Computed values

Compound, Space group, System, Functional, Remark, Result
cobalt disilicide, "Fm-3m, no. 225", Cr-for-Si substitution, RPBE, not checked against measurements, "formation energy relative to that of Cr's most stable site (extreme Co-rich limit, where a native defect costs no energy) 0.77 eV; formation energy relative to that of Cr's most stable site (extreme Si-rich limit, where a native defect costs no energy) 1.23 eV; formation energy relative to that of Cr's most stable site (chemical potentials midway between their two extremes) 1.00 eV"
CuAl2, I4/mcm, Cr on Al's site, PBEsol, not checked against measurements, "formation energy relative to that of Cr's most stable site (extreme Cu-rich limit, where a native defect costs no energy) 0.00 eV; formation energy relative to that of Cr's most stable site (extreme Al-rich limit, where a native defect costs no energy) 0.84 eV; formation energy relative to that of Cr's most stable site (chemical potentials midway between their two extremes) 0.17 eV"
titanium disilicide, "Fddd, no. 70", "Cr-for-Ti substitution, a < b < c", r2SCAN, not checked against measurements, "formation energy relative to that of Cr's most stable site (extreme Ti-rich limit, where a native defect costs no energy) 0.27 eV; formation energy relative to that of Cr's most stable site (extreme Si-rich limit, where a native defect costs no energy) 0.00 eV; formation energy relative to that of Cr's most stable site (chemical potentials midway between their two extremes) 0.00 eV"
scandium trialuminide, "Pm-3m, no. 221", Cr-for-Al substitution, r2SCAN, not checked against measurements, "formation energy relative to that of Cr's most stable site (extreme Al-rich limit, where a native defect costs no energy) 1.34 eV; formation energy relative to that of Cr's most stable site (extreme Sc-rich limit, where a native defect costs no energy) 0.00 eV; formation energy relative to that of Cr's most stable site (chemical potentials midway between their two extremes) 0.00 eV"